First-principles data

1. ScTe5 in Cm: r2SCAN+rVV10 volume per atom 30.3 A^3/atom
2. FrIn3Cl8 in P-3m1: r2SCAN+rVV10 volume per atom 42.0 A^3/atom